{"compound": "CsLuS2", "space_group": "P63/mmc, No. 194", "system": "ε_biax = +3% in the (0001) plane, all other strains zero", "method": "GGA-PBEsol", "mean nearest-neighbour (NN) spacing [Å]": 2.919, "shortest Cs–neighbor distance in the first coordination shell [Å]": 3.467, "maximum first-shell Cs–neighbour separation r_max [Å]": 3.467}